We ran LDA on a two-dimensional (2D) nanosheet of Nb₂CS₂ and found that its N(E) within ~0.4 eV of EF is 0.266 states/eV per atom.

We ran GGA-PBE on Li₄H₃O₃Br (No. 11) and found that its average nearest-neighbor distance around Br (CN = 7) is 2.674 Å.

When Sb substituting for Sc in ScGeBiTe4 (R3m) (1 in 4) is calculated with rev-vdW-DF2, the calculated largest eigenvalue gap in the neighborhood of the Fermi level is 0.634 eV and the calculated energy separation between the highest filled and lowest empty states is 0.634 eV.

When a (001) slab of Sc₂YN₃ (No. 63) (11.7 Å film) is calculated with GGA-PBE, the surface energy is 0.97 J/m^2.

We ran LDA on a (100) slab of PbSiO₄ (No. 31) (4.5 Å film) and found that its average nearest-neighbor distance ⟨dNN⟩ is 1.819 Å, its film thickness (nucleus to nucleus) is 4.875 Å and its shortest interatomic distance d_min is 1.552 Å.

We ran GGA-PBE on Y substituting for Ca in SrCaF4 (P4/mmm) (1 in 4) and found that its unit cell dimension a is 4.028 Å, its c-axis lattice parameter is 5.743 Å, its avg. dopant–NN distance (8 neighbors) is 2.356 Å and its relative change in mean atomic volume is 1.049 %.

We ran HSE on a neutral Te vacancy in a sheet of GeTe (36-atom cell) and found that its ionization potential (IP) is 4.23 eV.

We ran GGA-PBEsol on a (111) slab of body-centered cubic W (5.5 Å film) and found that its average nearest-neighbor distance ⟨dNN⟩ is 2.541 Å, its film thickness (nucleus to nucleus) is 3.893 Å and its shortest interatomic distance d_min is 2.532 Å.

In the lab, MgGeO3 (ilmenite, R-3) shows a density of 4.97 g/cm³. When perovskite MgGeO₃ (No. 62) is calculated with GGA-PBEsol, the unit cell dimension a is 5.157 Å, the length of lattice vector b is 7.257 Å, the c-axis lattice parameter is 4.974 Å, the density is 5.171 g cm⁻³, the average nearest-neighbor distance ⟨dNN⟩ is 1.931 Å and the shortest interatomic distance d_min is 1.893 Å.

We ran MACE-MPA-0 (machine-learned potential) on NaLiGeTeO6 (R3) and found that its G_VRH is 30.12 GPa, its modulus of elasticity (Hill average) is 75.48 GPa, its C11 is 204.2 GPa, its C12 is 80.22 GPa, its C13 is 4.98 GPa and its C33 is 38.94 GPa.

We ran GGA-PBEsol on AlInScN₃ (No. 9) and found that its me* is 0.43 mₑ.

When RbKZn2F6 (Fm-3m) is calculated with HSE (remark: doubtful: it includes the strain energy of another functional's geometry), the ΔE_mix vs. Pm3̄m KZnF₃ and Pm3̄m RbZnF₃ is 1.376 meV atom⁻¹.

When Sn₂ZrHfSr₄O₁₂ (No. 87) is calculated with GGA-PBE, the volume is 14.1 Å³ per atom.

We ran GGA-PBEsol on the point defect Pb_Ga (site 1 of 3) in GaInSb₂ (No. 156) (16.7% Pb) (remark: doubtful) and found that its cell spin magnetic moment is 0.255 Bohr magnetons and its largest local magnetic moment (spin contribution) is 0.040 Bohr magnetons.

When Mo3SeS5 (Cm) is calculated with LDA, the volume is 17.3 Å³ per atom.

When a (001) slab of Ruddlesden-Popper MnSr₂O₄ (6.3 Å film) is calculated with r²SCAN (remark: not the ground state), the net magnetic moment μ is 0.43 μ_B/atom.

We ran GGA-PBE on the (10-10) surface of NbMn (R-3m) (4.3 Å film) (remark: doubtful) and found that its N(E) within ~0.2 eV of EF is 1.556 states/eV per atom.

When a (101̄0) slab of RbC₈ (No. 191) (17.1 Å film) is calculated with LDA, the N(E) within ~0.2 eV of EF is 0.426 states/eV per atom.

We ran r²SCAN on the point defect Mn_Zn in schafarzikite-type ZnSb₂O₄ (1 in 4) and found that its substitution energy is -0.69 eV.

When Hf6Co3NiSi6 (Cm) is calculated with SevenNet-l3i5 (machine-learned potential), the bulk modulus B0 is 178 GPa.

When a neutral O vacancy (site 2 of 3) in PbSn3O8 (Cmmm) (24-atom cell, from the pure elements) is calculated with SevenNet-l3i5 (machine-learned potential), the defect formation energy is 2.37 eV.

When Ti₃ZrN₄ (No. 12) is calculated with GGA-PBEsol, the unit cell dimension a is 10.08 Å, the length of lattice vector b is 3.041 Å, the c-axis lattice parameter is 5.289 Å, the density is 6.052 g cm⁻³, the average nearest-neighbor distance ⟨dNN⟩ is 2.097 Å and the conventional unit cell angle β is 99.97 deg.

When MoNbN₂ (No. 187) is calculated with PET-MAD-S 1.6 (machine-learned potential), the frequency of the lowest Γ-point optical mode (negative values denote imaginary frequencies) is 145.0 cm⁻¹.

We ran GGA-PBEsol on the point defect Ag_Pd in PdCs₂F₆ (No. 225) (1 in 4) and found that its cell spin magnetic moment is 1 Bohr magnetons and its largest local magnetic moment (spin contribution) is 0.411 Bohr magnetons.